Simulation summary

crystal; space group; system; functional; result
InSnSe3; P-1, No. 2; negative charge carriers (e⁻); HSE06+SOC; "thermopower S with 1e+18 carriers/cm³ at 600 K 4 uV/K; thermopower S with 1e+19 carriers/cm³ at 600 K 4 uV/K; thermopower S with 1e+20 carriers/cm³ at 600 K 4 uV/K; thermopower S with 1e+21 carriers/cm³ at 600 K -4 uV/K"
OsB2; P63/mmc; -; PBEsol+SOC; "superconducting Tc (mu* = 0.10) 3.3 K; superconducting Tc (mu* = 0.16) 1.2 K"
MgHfO3; R3c; -; r²SCAN; "rms displacement of O along one axis at 0 K 5.2 pm; rms displacement of O along one axis at 300 K 7.0 pm; rms displacement of Mg along one axis at 0 K 4.9 pm; rms displacement of Mg along one axis at 300 K 7.1 pm; rms displacement of Hf along one axis at 0 K 2.7 pm; rms displacement of Hf along one axis at 300 K 5.4 pm"
HfTi3N4; Pm-3m, No. 221; -; PBEsol+SOC; "plasma frequency 7.7 eV; square root of the mean-square Fermi velocity 0.74 ×10⁶ m/s; logarithmic average phonon frequency ω_log 30 meV; root-mean-square phonon energy ħω_2 weighted by electron–phonon coupling 38 meV; electron-phonon coupling constant λ times mean square phonon energy 1100 meV²; phonon energy ħω where cumulative λ(ω) reaches λ/2 27 meV"